Simulation summary

Calculations on cubic Ba2O6UZn (space group Fm-3m) with r2SCAN yield a highest ν_NQR(O) of 0.445 MHz.
With r²SCAN+rVV10, we obtain for triclinic Cl2O11Te4Zr2 (space group P-1) a calculated electronic band gap of 3.5 eV.
Calculations on orthorhombic AlSi2Tm2 (space group Immm) with r2SCAN yield a mean net atomic charge of Tm from Bader analysis of 1.44 e, a mean net atomic charge of Al from Bader analysis of 0.83 e and a mean net atomic charge of Si from Bader analysis of -1.85 e.
Calculations on monoclinic Hf5S8 (space group C2/m) with r2SCAN yield a C46 of -7.4 GPa.
With r²SCAN+rVV10, we obtain for triclinic C24H24MnN6O10 (space group P-1) an electron effective mass along an axis tilted 9 degrees from [011] of 1.6 m₀, an electron effective mass along an axis tilted 5 degrees from [01−1] of 3.8 m₀ and an electron effective mass at 6° from the normal to the bc plane of 12 m₀.
With r2SCAN, we obtain for monoclinic B2BiLiO5 (space group C2/c) a calculated SOC-corrected minimum direct gap of 3.68 eV.
With r2SCAN, we obtain for hexagonal NRuV2 (space group P63/mmc) a mean atomic volume of 11 Å3/atom.
Calculations on orthorhombic CsF6GaZn (space group Imma) with r2SCAN yield a mean atomic volume of 15 Å3/atom.
With r²SCAN+rVV10, we obtain for Y6Bi3SbTe2 (space group C2/m) a C11 of 146 GPa, a C12 of 19.7 GPa, a C13 of 23.7 GPa, a C22 of 113 GPa, a C23 of 59.8 GPa and a C33 of 107 GPa.
With r2SCAN, we obtain for BaSrPd2As4 (space group Amm2) a bulk modulus B of 73 GPa.
With r2SCAN, we obtain for the 237Np Mössbauer parameters of orthorhombic NpO8P2Sr (space group Cmce) an isomer shift (IS) at the Np site relative to NpAl2 of -5 mm/s.
With r2SCAN, we obtain for monoclinic Co3IrNi4 (space group C2/m) a mean atomic volume of 11 Å3/atom.